Simulation summary

Crystal & Symmetry & System & Method & Remark & Result \\
\hline
Mn$_2$GeI$_6$ & - & ultrathin sheet & r2SCAN meta-GGA & - & calculated largest eigenvalue gap in the neighborhood of the Fermi level 2.641 eV; calculated HOMO-LUMO gap 2.641 eV \\
Al8P2As3Sb3 & Cm & neutral Al vacancy (site 1 of 8), 32-atom cell, from the pure elements & MACE-MPA-0 (machine-learned potential) & - & ΔE$_f$ 1.93 eV \\
orthorhombic At & Cmce & ultrathin sheet, 2 monolayers & MGGAC & - & valence band maximum below the vacuum level 6.10 eV \\
Al4NP3 & Amm2 & Zn substituting for Al (next to 4 P), 1 in 24 & SOGGA & doubtful: it includes the strain energy of another functional's geometry & substitution energy E$_{sub}$ 1.34 eV \\
Mg2Sn2PAs3 & C2 & N substituting for P, 1 in 4 & DFT-LDA & doubtful: it includes the strain energy of another functional's geometry & substitution energy E$_{sub}$ 0.17 eV \\
PtCu3Al & R3m & neutral Cu vacancy (next to 3 Al and 9 Cu), 35-atom cell & HSE06 hybrid DFT & - & DOS near E$_F$ (about ±0.4 eV) 0.323 states/eV per atom \\
B2 PdCu & Pm$\bar{3}$m & point defect $\mathrm{Nb_{Pd}}$, substitution level 1/16 & r2SCAN+D3(BJ) & doubtful: the average over energy may be far from the value at the Fermi level itself, and can even change the other way & DOS near E$_F$ (about ±0.4 eV) 0.460 states/eV per atom \\
tetragonal Ta$_5$WMo$_4$(110) & P4/mmm & 6.8 Å thick film & HSE06 hybrid DFT & doubtful: it includes the strain energy of another functional's geometry & E$_{surf}$ 3.15 J/m² \\
tetragonal Pt$_2$NiAl$_3$ & P$\bar{4}$m2 & - & DFT-LDA & - & DOS near E$_F$ (about ±0.4 eV) 0.505 states/eV per atom \\
Sr3LaPt8 & Cm & neutral Sr vacancy (next to 3 La, 12 Pt and 1 Sr), 36-atom cell, from the pure elements & DFT (PBEsol) & - & ΔE$_f$ 1.83 eV \\
CeCo12B6 & R-3m & neutral Co vacancy (4-fold site), 38-atom cell, from the pure elements & PET-OMat-S (machine-learned potential) & - & ΔE$_f$ 2.39 eV \\
orthorhombic SrAuP(100) & Cmc2$_1$ & 12.0 Å thick film & HSE12s & - & calculated minimum direct band gap 0.994 eV \\
CdGeTeO6 & P312 & - & r2SCAN meta-GGA & - & heat of formation -1.44 eV atom⁻¹ \\
monoclinic Cs$_2$Pb$_2$STe$_2$ & C2/m & - & HSE06 hybrid DFT & - & closest atom–atom distance 2.720 angstrom \\
Zr3HfTi2Ge2P & Amm2 & - & DFT (PBEsol) & - & DOS near E$_F$ (about ±0.4 eV) 0.476 states/eV per atom; energy of mixing ΔE$_{mix}$ (reference states: Zr$_3$Ti$_3$Ge$_2$P and Zr$_3$Hf$_3$Ge$_2$P, both in space group P$\bar{6}$2m) 8.042 meV atom⁻¹ \\
monoclinic Cd$_2$Zn$_3$SSe$_4$(100) & C2 & 18.2 Å thick film & DFT (PBEsol) & - & valence band maximum below the vacuum level 5.51 eV \\
Li6LaCeBi4 & C2/m & - & MACE-MPA-0 (machine-learned potential) & - & heat of formation -0.70 eV atom⁻¹ \\
SrZnBi2 & I4/mmm & neutral C interstitial, 32-atom cell & EV93 & - & DOS near E$_F$ (about ±0.4 eV) 0.267 states/eV per atom \\
orthorhombic Ba$_2$Ag$_2$AsSb & Amm2 & - & HSE06 hybrid DFT & - & calculated band gap 0.38 eV \\
TaMo2BC & Pmc21 & - & r2SCAN meta-GGA & - & V/N 11.6 A^3/atom \\
keithconnite (Pd$_{20}$Te$_7$) & - & point defect $\mathrm{Sn_{Pd}}$ (site 1 of 4), substitution level 1/20 & PBEsol+DMFT & - & largest long-lived d-shell local moment in the paramagnetic state 0.023 μ_B; maximum short-time (τ = 0) d-shell moment 0.688 μ_B \\
orthorhombic CsNa$_2$H$_2$F(010) & Immm & 11.5 Å thick film & r2SCAN meta-GGA & - & calculated minimum direct band gap 3.609 eV \\
orthorhombic In$_7$NP$_3$As$_3$ & Imm2 & point defect $\mathrm{Ga_{In}}$ (site 7 of 7), substitution level 1/14 & MACE-MPA-0 (machine-learned potential) & - & substitution energy E$_{sub}$ -0.35 eV \\
Ho$_2$CF$_2$ & - & thin film exposing the (11$\bar{2}$0) face, thickness ≈ 7 Å, Y substituted for the outermost Ho & DFT (PBEsol) & - & electron affinity χ 2.41 eV \\
orthorhombic LaSc$_3$H$_4$I$_8$ & Imm2 & - & DFT-LDA & doubtful: it includes the strain energy of another functional's geometry & heat of formation -1.46 eV atom⁻¹ \\
TaRu$_5$Si$_4$ & - & thin film exposing the (101) face, about 9 Å thick, orientation given in the ordered crystal's axes, with cobalt in place of the outermost ruthenium & HSE06 hybrid DFT & doubtful & work function 4.79 eV \\
tetragonal V$_3$Cr & P4/mmm & - & PET-OMat-S (machine-learned potential) & - & G$_H$ 17.78 GPa; E$_{VRH}$ 51.68 GPa; elastic tensor component C$_{11}$ 284.8 GPa; elastic tensor component C$_{12}$ 136.9 GPa; elastic tensor component C$_{13}$ 137.6 GPa; elastic tensor component C$_{33}$ 268.6 GPa \\
HfZr3WC5 & R3m & - & DFT-LDA & doubtful: the cells may differ in a second way, such as a distortion that only some of them made, so their differences needn't come from the stated change & DOS near E$_F$ (about ±0.4 eV) 0.241 states/eV per atom \\
rhombohedral InBiTe$_2$(11$\bar{2}$0) & R3m & 11.0 Å thick film & DFT-LDA & - & electron affinity χ 3.92 eV \\
monoclinic Nb$_{10}$CuRh & C2/m & - & MACE-MPA-0 (machine-learned potential) & - & V/N 17.3 A^3/atom \\
CaCo2As2 & P4/nmm & (100) surface, 4.0 Å film & DFT-LDA & - & DOS near E$_F$ (about ±0.2 eV) 0.989 states/eV per atom; spin polarization P close to the Fermi level -28.53 %; largest atomic spin magnetic moment 0.900 μ_B \\
tetragonal RuRh$_2$(001) & I4/mmm & 17.0 Å thick film & r2SCAN+SOC & - & E$_{surf}$ 2.52 J/m² \\